Computed values

## amorphous HfO$_{2}$ surface bearing 6.7 OH groups per nm², reaction O-H* + Hf(NMe2)4 → O-Hf(NMe2)3* + HNMe2 (Hf(NMe2)4 = tetrakis(dimethylamido)hafnium) at a full inhibitor layer of hexanethiol (bound by HexSH + OH* → C6H13S* + H2O; 4.2 per nm²), in-plane cell area 1.19 nm²
rev-vdW-DF2//r2SCAN+rVV10 results
remark: not checked against measurements; a higher saddle may lie on the way; one patch of a glass that a learned potential made; the top may be a constrained point on the way into the layer
transition-state energy (relative to the separated reactants): 2.55 eV
shift of the transition-state energy by the inhibitor (inhibited less uninhibited surface, each at its best site): 4.22 eV

## hexagonal Zr [P6$_{3}$/mmc, No. 194], vacancy-mediated Ni diffusion, substituting for Zr, as a complex with a vacant Zr site
DFT (r2SCAN) results
remark: this method missed its lab check on differences between solutes
activation energy of diffusion with equilibrium vacancies: 2.88 eV
activation energy of diffusion at a fixed vacancy concentration: 0.59 eV

## Si-doped wurtzite GaN with Si on 18.8% of cation sites and charge-compensating vacancies on 6.25% of cation sites, zero stress, one Ga$_{36}$Si$_{9}$N$_{48}$ SQS supercell, coherent switching path through the planar layered-hexagonal structure
DFT (LDA) results
remark: the same calculation in r2SCAN+rVV10 missed its lab check; real films switch at far lower fields
intrinsic coercive field from the path's steepest slope (forward): 41.1 MV/cm
intrinsic coercive field from the path's steepest slope (backward): 42.4 MV/cm

## aniline adsorbed on Ge(100)-(2×1), with one Cl on each dimer atom, undissociated, 0.78 molecules/nm²
HSE06-D3//r2SCAN+rVV10 results
remark: not checked against measurements
adsorption energy (negative if bound): -0.43 eV

## Al(C$_{2}$H$_{5}$)Cl$_{2}$ adsorbed on the Al/Ir termination of IrAl(110)
r2SCAN+rVV10//rev-vdW-DF2 results
remark: the same calculation in rev-vdW-DF2 missed its lab check on binding energies
harmonic free energy of adsorption at 10 Pa (200 °C): -0.88 eV
harmonic free energy of adsorption at 10 Pa (300 °C): -0.60 eV
harmonic free energy of adsorption at 10 Pa (400 °C): -0.33 eV

## cubic diamond (C), In substitutional (InC), 1 × 10^20 defects per cm^3, each with charge +1 and 2 unpaired electrons, no phonon scattering by free carriers
HSE06 (partly with r2SCAN force constants) + T-matrix and Boltzmann transport results
remark: the same calculation in r2SCAN missed its lab check on dopants that give free carriers; leaves out scattering by the defect's spin or reorientation; rough, as its spin state depends on the k-points
mean phonon-defect scattering rate from the force-constant change alone (4 THz): 1.6 ns⁻¹
mean phonon-defect scattering rate from the force-constant change alone (6 THz): 9.9 ns⁻¹
mean phonon-defect scattering rate from the force-constant change alone (8 THz): 42 ns⁻¹
mean phonon-defect scattering rate from the force-constant change alone (12 THz): 310 ns⁻¹
mean phonon-defect scattering rate from the force-constant change alone (16 THz): 250 ns⁻¹
mean phonon-defect scattering rate from the force-constant change alone (24 THz): 130 ns⁻¹

## substitutional Cd on the B site (Cd_B) in freestanding monolayer h-BN
hybrid DFT (HSE06) results
remark: such sites, shapes and spins missed their lab check
net spin moment (charge +1): 2 μB
distance from the Cd atom to its nearest neighbour, N (charge +1): 2.12 Å
Bader charge of the Cd atom (charge +1): 1.21 e
net spin moment (charge 0): 1 μB
distance from the Cd atom to its nearest neighbour, N (charge 0): 2.06 Å
Bader charge of the Cd atom (charge 0): 1.15 e

## fluorinated α-Al$_{2}$O$_{3}$(0001) with 10.2×10¹⁴ F/cm², ligand transfer F* + SiCl2(CH3)2 → Cl* + SiFCl(CH3)2, which hands Cl to a top Al atom (originally bonded to 2 O and 2 F), 1.37 nm² slab cell
rev-vdW-DF2//r2SCAN+rVV10 results
remark: r2SCAN+rVV10 missed its lab check on barriers; the starting site has a lower form
activation barrier (from the adsorbed state): 0.50 eV
transition-state energy (relative to the separated reactants): -0.05 eV
reverse barrier (from the adsorbed products): 0.46 eV
overall barrier (largest rise from any state to a later one, desorption included): 0.50 eV

## surface reaction CNH_ads → NH_ads + C$_{ads}$ on Si-terminated WSi$_{2}$(112) in the tetragonal phase
r2SCAN+rVV10//rev-vdW-DF2 results
remark: the same calculation in rev-vdW-DF2 missed its lab check; the surface itself rearranges; the barrier may be too low, as DFT didn't follow the whole path
activation barrier from the adsorbed reactant: 0.96 eV

## cubic AlAs [F$\bar{4}$3m, No. 216], antiphase boundary with (110) as its boundary plane, offset in-plane from the ideal structure, fixed normal stress giving 3% compressive strain along the normal, incl. work against it
DFT (r2SCAN) results
expansion normal to the fault: 0.085 Å

## hexagonal PtYP [P$\bar{6}$m2, No. 187]
RPBE results
lattice constant a: 4.146 Å
lattice constant c: 3.954 Å

## the first transition state in the aqueous cleavage of the Si-Si bond of SiH2(OH)-SiH2OH (a cluster model of silicon) by HF2⁻, 3 further explicit waters, etchant at 1 mol/L, associative path; at this point: Si-F forms and 2 H transfers
B3LYP-D4/C-PCM results
Si-Si distance (bond to the leaving group): 2.357 Å
magnitude of the imaginary frequency: 136 cm-1
Si-F distance (forming bond): 2.458 Å
angle between the forming bond and the bond to the leaving group: 79 degrees